* In-As bond oxidation in an aqueous medium with H2O2 as the oxidizing agent (InAs represented by an In(OH)2(H2O)-AsH2 cluster), 3 further explicit waters, etchant at 1 mol/L, multistep oxidation: DLPNO-CCSD(T)/CBS//B3LYP-D4 plus ωB97M-V/SMD solvation (remark: this method missed its lab check; the metal has fewer neighbors than in many solids, so may react far more easily than its film; the metal may hold too few waters; ωB97M-V's barriers on metals are below measured ones) log10(k_Eyring/s⁻¹) per bond at 25 °C with 1 mol/L etchant -3.2
* In interstitial near the amorphous HfO2/amorphous In3GaZn2O8 interface, 0.7 Å into the amorphous In3GaZn2O8 from interface 1, bonded to 5 O at charge +3, bonded to 1 Hf + 3 O + 1 Zn at charge +1: DFT-HSE06 (remark: one site in one model; one charge is only metastable; the glass itself may hold the carrier; this method missed its lab check; includes rebonding) mass-weighted structural difference between the equilibrium geometries in charge states +3 and +1 18.1 amu^½ Å
* CH3O adsorbed on (10-15)-oriented Ru precovered with ethylbenzene at 1.8 × 10¹⁴ molecules/cm², 1.69 nm² cell, PhEt: ethylbenzene: rev-vdW-DF2 Bader charge on the adsorbate (net) -0.52 e, Δφ on adsorption -0.10 eV, highest-frequency harmonic mode of the adsorbate 2956 1/cm
* amorphous InGaZnO_x (In/Ga/Zn molar ratio 1/3/6), O atom (of a hydroxyl; neighbours Zn at 1.97 Å (which has 4 O), Zn at 2.07 Å (4 O), In at 2.34 Å (6 O); H at 0.993 Å; 0.99 Å from the defect) at interstitial H (charge +1; as a hydroxyl; nearest metals Zn at 2.3 Å, Zn at 2.4 Å, Zn at 2.5 Å, Zn at 2.6 Å and In at 2.8 Å), 1 eV broadening, energy scale calibrated to ZnO's measured peak: r2SCAN with a full core hole (remark: not checked against measurements; a learned potential made the glass; includes a lasting rearrangement of the glass) cross section at the 1st of 3 maxima in the O K-edge NEXAFS spectrum 1.24 Mb, σ_abs at O K-edge peak 2 of 3 0.46 Mb, σ_peak (O K-edge XAS, peak 3 of 3) 0.41 Mb
* amorphous InGaZnO_x (In/Ga/Zn molar ratio 10/1/1), O atom (neighbours In at 2.06 Å (which has 5 O), In at 2.10 Å (5 O), In at 2.17 Å (5 O); 2.54 Å from the defect) at an O vacancy (charge 0; the missing O was bonded to 3 In and 1 Ga; nearest metals Ga at 1.5 Å, In at 2.2 Å, In at 2.2 Å, In at 2.8 Å and In at 3.6 Å), 1 eV broadening, energy scale calibrated to ZnO's measured peak: LAK with a full core hole on r2SCAN geometries (remark: not checked against measurements; a learned potential made the glass; the structure isn't a minimum in HSE06; includes a lasting rearrangement of the glass) cross section at the 1st of 4 maxima in the O K-edge NEXAFS spectrum 0.77 Mb, σ_abs at O K-edge peak 2 of 4 0.68 Mb, σ_peak (O K-edge XAS, peak 3 of 4) 0.60 Mb, maximum cross-section of the 4th of 4 peaks in the O K-edge absorption spectrum 0.37 Mb
* H3PO4-mediated Zr–O bond scission in the ZrO2 model cluster Zr(OH)3-OZr(OH)3 in water, 1 further explicit water, etchant at 1 mol/L, a path on which the metal first binds the new group: LC-ωPBE-D3(BJ)/SMD//B3LYP-D4 (remark: this method missed its lab check; the change with temperature is unreliable; the metal has fewer neighbors than in many solids, so may react far more easily than its film; the metal may hold too few waters; ωB97M-V's barriers on metals are below measured ones; forms with a further bridge, which can be much lower, were left out) log10(k_Eyring/s⁻¹) per bond at 80 °C with 1 mol/L etchant 4.7, log10(k_Eyring/s⁻¹) per bond at 160 °C with 1 mol/L etchant 5.8
* TaN(001)/a-HfO2/TaN(001) MIM structure with 4.8 added oxygen atoms per nm², Hf atom (bonded to 6 O at 2.06 to 2.36 Å and 1 N at 2.51 Å; 2.6 Å from the defect's centre; 2.9 Å into the amorphous HfO2 from the electrode's outer plane) at H on O's site (1.9 Å into the amorphous HfO2 from the electrode's outer plane) in a stack: r2SCAN ΔSCF (remark: atoms' shifts narrowly missed their lab check; one small model of the interface; the stack has a lower, rebuilt form; includes a wider rearrangement of the stack; atoms move off their sites; without the defect, a final state screened by an electron from the metal, up to 1 eV under the poorly screened one; the frozen core made Hf's shifts 21% too large in test molecules) XPS binding-energy shift of Hf 4f from the same atom's defect-free value 0.16 eV
* hydroxylated wurtzite ZnO(0001), with 5.6 bridging OH per nm², surface Zn atom (bonded to 4 O; 1.1 Å below the adsorbate-free surface's top heavy atom) beside the adsorbed product of the step OH* + tBuOH → OtBu* + H2O, coverage 0.92 per nm²: r2SCAN ΔSCF on r2SCAN+rVV10 geometries (remark: the slab has an unscreened polarization field; the slab's own field lowers the top's lines by roughly 0.2 eV against the substrate's; the product may have lower forms) ΔE_B(Zn 2p3/2) relative to the substrate line 0.47 eV, Zn 2p3/2 CLS in the initial-state approximation, relative to the substrate peak 0.18 eV
* monoclinic InGaZnO4 (IGZO) (No. 10), (Al_Zn + O_i) complex, with its cations ordered, net spin 0 μB at charge +1 and 1 μB at charge 0, in a metastable form at charge +1: HISS (remark: a lower electronic state was found; one charge is never the lowest (negative U); such values missed their lab check) lattice relaxation energy in charge state +1, starting from the relaxed structure of charge state 0 3.19 eV, Huang–Rhys factor on the q = +1 potential energy surface, starting from the q = 0 structure 54, effective phonon energy at charge +1, +1/0 configuration coordinate 58 meV, effective phonon energy at charge 0, +1/0 configuration coordinate 38 meV
* LaAlO3 (amorphous), reaction Al-O + CH3OH → Al-OCH3 + H-O of one molecule with one Al-O bond, at one 1.72 Å bond picked for a low transition state, with the attacked Al bonded to 4 O, and the leaving O to 1 Al and 2 La at angles of 103° and 143° to the bond: r2SCAN on r2SCAN+rVV10 geometries (remark: the same calculation in r2SCAN+rVV10 missed its lab check on reaction energies; a learned potential made the glass; other bonds change too; the search is unsure in glasses with a metal; the attacked bond doesn't fully break) net reaction energy E_rxn (reference: molecule in vacuum and empty glass matrix, negative values favorable) 0.98 eV
* dangling bond of O3≡Si• type near the Si(110)/SiO2 interface, 4.3 Å into the amorphous SiO2 from interface 2, total charge 0, reaction: Si-H + H2O → Si-OH + H2: HSE06 + transition-state theory with a kT/h prefactor (remark: one path at one site in one model; may include a change elsewhere in the stack; the reactants have a lower arrangement; not checked against measurements) log10 of the ZPE-corrected forward rate constant in s⁻¹ at 125 °C 3.7, log10 of the ZPE-corrected forward rate constant in s⁻¹ at 400 °C 7.7
* cubic HfN (hafnium nitride) (No. 225), free-standing 1.13 nm thick (100) film, 5 atomic layers, 300 K, current along [001]: PBEsol + non-self-consistent spin-orbit coupling on rescaled r2SCAN geometries (remark: not checked against measurements) ballistic Landauer conductance per width 12.8 G₀/nm, ballistic conductance per unit cross-sectional area 0.886 ×10¹⁵ S/m², ballistic conductance per unit area relative to bulk 0.844, ratio of electrical conductivity to that of the bulk for a common constant relaxation time 0.715
* WSe2 (tungsten diselenide), recoiling W atom, 2H polytype, bonded to 6 Se, 150-atom cell at 0 K, at r2SCAN+rVV10's lattice, kicked along [-0.32 1 -0.68 -0.47], 16° from pointing at a bonded neighbour, on a line that passes 0.7 Å from the Se atom 2.4 Å ahead, one trajectory after a recoil of 29.7 eV: r2SCAN molecular dynamics excess potential energy over the defect-free crystal at t = 94.43 fs 20.15 eV, excess potential energy over the defect-free crystal at t = 142.3 fs 20.46 eV, excess potential energy over the defect-free crystal at t = 209.8 fs 21.93 eV, excess potential energy over the defect-free crystal at t = 318.81 fs 19.82 eV, excess potential energy over the defect-free crystal at t = 469.8 fs 18.38 eV, excess potential energy over the defect-free crystal at t = 709.74 fs 17.35 eV
* clean monoclinic ZrO2(001) surface, etch step *OH + *OH → *O + H2O(g) (H2O forming from OH and a neighbouring OH; once the site has reacted with 2 HCl), 1.07 nm² cell: HSE06-D3(BJ)//r2SCAN+rVV10 (remark: not checked against measurements; the initial surface may have a lower form; the surface is metastable, as it has a lower form) E_a 1.31 eV, overall reaction barrier, taken as the greatest climb from any state to a later one on the energy profile including desorption 1.77 eV
* a-HfO2 on monolayer WSe2, O atom (bonded to 1 H at 0.96 Å and 2 Hf at 2.13 Å; bonded to the added H; 1.6 Å into the amorphous HfO2 from the interface) at an O vacancy with added H (charge +3; 0.9 Å into the amorphous HfO2 from the interface) in a stack: HSE06 ΔSCF on HSE06+D3(BJ) geometries (remark: atoms' shifts narrowly missed their lab check; one small model of the interface; includes a wider rearrangement of the stack; an unsure alignment; atoms move off their sites; the passivant doesn't stay bonded at the defect) O 1s CLS vs. mean BE inside defect-free a-HfO2 2.14 eV
* Ga-Zn-O in the amorphous phase (Ga:Zn at. ratio 1:1), O atom (bonded to 1 Ga and 3 Zn; 3.84 Å from the defect) at interstitial H (charge +1; as a hydroxyl; nearest metals Ga at 2.3 Å, Zn at 2.4 Å, Zn at 2.5 Å, Ga at 2.7 Å and Ga at 2.8 Å): DFT-r2SCAN (remark: such values missed their lab check; a learned potential made the glass) oxygen-17 quadrupolar coupling C_Q 3.68 MHz, asymmetry parameter of the nuclear quadrupole interaction 0.30
* initially bare ZrN(100), after adsorbing 4.8 Cl per nm², 0.84 nm² cell: r2SCAN+rVV10 (remark: from a provisional projection) initial-state average ICOHP of the back bonds to N left unbroken, for surface Zr that gains 1 added Cl neighbors -3.69 eV, post-modification mean ICOHP of surviving back bonds to N at surface Zr bonded to 1 added Cl -3.27 eV
* Si(111)(2×2) surface reconstructed with adatoms and rest atoms, no adsorbates, etch step CCl4(g) → CCl3 (on 1 Si) + Cl (on 1 Si) (CCl4 breaking its C-Cl bond), 1.54 nm² cell: rev-vdW-DF2//r2SCAN+rVV10 (remark: not checked against measurements) E_a from the adsorbed state 0.15 eV, energy of the TS referenced to the separated reactants -0.45 eV, activation barrier in the reverse direction 2.96 eV, overall energy barrier (largest energy rise from any state to any later state) 0.15 eV
* hexagonal ZrB2 (zirconium diboride) (No. 191), point defect Pd_B, rich limits set by the pure elements or spontaneous vacancies, ignoring other compounds: RPBE on r2SCAN geometries (remark: not checked against measurements; may not be converged with the cell's size) dissolution energy of Pd from bulk Pd (Zr-rich) 2.41 eV, dissolution energy of Pd from bulk Pd (B-rich) 3.90 eV
* amorphous InGaZnO_x (In/Ga/Zn molar ratio 1/1/2), O atom (bonded to 3 Zn; 3.38 Å from the defect) at an O vacancy with one H 2.4 Å away (charge -1; as H on metal; the missing O was bonded to 1 In, 1 Ga and 2 Zn; the metals nearest to the vacant site are Zn at 1.5 Å, Zn at 1.6 Å, In at 2.0 Å, Ga at 3.0 Å and Ga at 3.6 Å): LAK on r2SCAN geometries (remark: such values missed their lab check; a learned potential made the glass; it may ionize in a larger cell; metals trap two of the electrons, and in HSE06 such forms are almost never as stable as charge +1; includes a lasting rearrangement of the glass) oxygen-17 quadrupolar coupling C_Q 4.38 MHz
* Y_Ru substitutional defect in amorphous Ru50Zr50, mean over sites: DFT-r2SCAN (remark: a learned potential made the glass) net atomic charge of Y from Bader analysis 1.21 e, volume of the Bader basin of Y 15.8 Å³, Y magnetic moment 0 Bohr magnetons, distance between Y and the closest atom 2.67 Å
* B substituting for one Si atom at a depth of 0.4 Å in Si-terminated ZrSi2(021), axes c < a < b, B relaxes off the site: rev-vdW-DF2 distance between B and the closest Zr atom 2.58 Å
* Ir(111) (A1)/TiSi(010) (FeB prototype) heterojunction, listed from the bottom up, matched at 15:3 surface cells, strained by up to 1.3%, each crystal's close-packed rows turned from the last one's by 8°: DFT-r2SCAN (remark: an idealized interface) Ir–TiSi interlayer spacing (Ir bottom, TiSi top) 2.06 Å, nearest-neighbour Ir–Si distance from the lower Ir to the upper TiSi 2.31 Å, nearest-neighbour Ir–Ti distance from the lower Ir to the upper TiSi 2.35 Å
* amorphous InGaZnO_x (In/Ga/Zn molar ratio 3/1/1), O atom (bonded to 3 In; 2.87 Å from the defect) at an O vacancy holding two H (charge 0; as two H on metals; the missing O was bonded to 1 In and 2 Ga; nearest metals Ga at 2.0 Å, Ga at 2.2 Å, In at 2.7 Å, In at 3.4 Å and In at 3.6 Å): HSE06 on r2SCAN geometries (remark: such values missed their lab check; a learned potential made the glass) oxygen-17 quadrupolar coupling C_Q 3.83 MHz
* amorphous InGaZnO_x (In/Ga/Zn molar ratio 5/1/6), O vacancy holding one H (charge 0; as H on metal; the missing O was bonded to 2 In and 2 Zn; nearest metals Zn at 1.9 Å, In at 2.0 Å, In at 2.0 Å, Zn at 2.3 Å and Zn at 3.1 Å): DFT-HSE06 (remark: not checked against measurements; a learned potential made the glass; it may ionize in a larger cell) relative energy E_rel (zero at the mean of the two neighboring charge states, positive for a never-stable form) 0.79 eV
* hexagonal TaN (tantalum nitride) (No. 187), point defect Cd_N: PBEsol on r2SCAN geometries (remark: not checked against measurements; a structure wasn't relaxed in its final electronic state; may not be converged with the cell's size) E_sol(Cd) vs. bulk Cd and N2 13.56 eV
* Si0.5Ge0.5(100), with OH on each dimer's Si and H on its Ge, on alternate sides of the row, band of the O-H stretch of OH bonded to Si (one mode per cell) at the reacting site after the step O-H* + Hf(NMe2)4 → O-Hf(NMe2)3* + HNMe2, 1.2 nm² cell: DFT-PBEsol (remark: one random arrangement of the alloy; the product may have lower forms) ν̃_harm 3621 1/cm
* Si3N4/Al0.25Ga0.75N system (polar Al0.25Ga0.75N orientations), Ga atom (bonded to 3 N at 1.88 to 1.89 Å; 0.0 Å from the defect's centre; 1.1 Å into the Al0.25Ga0.75N from the interface at the metal face (0001) of Al0.25Ga0.75N) at a Ga dangling bond (backed by three N) (charge +1; 1.1 Å into the Al0.25Ga0.75N from the interface at the metal face (0001) of Al0.25Ga0.75N) in a stack: PBEsol ΔSCF on HSE06 geometries (remark: atoms' shifts narrowly missed their lab check; one small model of the interface) XPS binding-energy shift of Ga 2p from the same atom's defect-free value 1.27 eV, initial-state contribution to the Ga 2p core-level shift relative to the same atom without the defect 1.22 eV, screening part of the defect-induced Ga 2p core-level shift (same atom, with vs. without the defect) 0.05 eV
* In-Ga-O in the amorphous phase (In:Ga at. ratio 1:2), Ga atom (bonded to 5 O; 3.73 Å from the defect) at interstitial H (charge -1; as a hydroxyl; nearest metals Ga at 2.4 Å, In at 2.6 Å, Ga at 2.7 Å, Ga at 2.8 Å and Ga at 3.1 Å): LAK on r2SCAN geometries (remark: such values missed their lab check; a learned potential made the glass; metals trap two of the electrons, and in HSE06 such forms are almost never as stable as charge +1; includes a lasting rearrangement of the glass) ⁷¹Ga quadrupole coupling constant (C_Q) -7.6 MHz
* H-terminated Ge(110) (one H per surface Ge atom), etch step (*Ge)(*GeH)2Ge• + CHF3(g) → (*Ge)(*GeH)2GeF + CHF2(g) (the dangling bond taking F from CHF3), 1.36 nm² cell: r2SCAN+rVV10 (remark: its k-points omit Γ, so the gap may be too wide) slab HOMO energy vs. vacuum before the reaction step -4.88 eV, E_LUMO (slab, before reaction, vs. vacuum) -4.07 eV, vacuum-referenced energy of the slab's highest occupied state after reaction and desorption of any volatile product -5.18 eV
* ZB ZnO containing 8.33% sodium and 8.33% aluminum (cation basis), stress-free, one quasi-random Zn40Na4Al4O48 cell: HSE06 on r2SCAN+rVV10 geometries (remark: not checked against measurements) energy relative to the wurtzite-type (B4) structure 4.5 meV per formula unit
* hafnon (hafnium silicate), point defect N_O, net spin 1 μB at charge +2 and 0 μB at charge +1, in a metastable form at charge +2: DFT-r2SCAN (remark: one charge is never the lowest (negative U); the same atoms are lower as another defect; the spin is unsure; this method missed its lab check) (+2/+1) CTL above the VBM 0.19 eV, (+2/+1) CTL below the CBM 5.81 eV